DFT results

Calculations on an atomically thin sheet of SnHfS$_2$Se$_2$ with DFT (PBEsol) (remark: doubtful) yield an E$_{vac}$ − E$_F$ of 5.82 eV.